Computed values

crystal & space group & method & absorption cross section per particle volume (C$_{abs}$/V) for a small sphere immersed in water, 400 to 700 nm [μm²/μm³] & absorption cross section per particle volume (C$_{abs}$/V) for a small sphere immersed in water, 700 to 1350 nm [μm²/μm³] \\
\hline
BaPd$_2$In & R$\bar{3}$m, No. 166 & r2SCAN & 29 & 7.6 \\
Y$_2$Sc$_2$O & P4/mmm, No. 123 & r2SCAN & 25 & 7.9 \\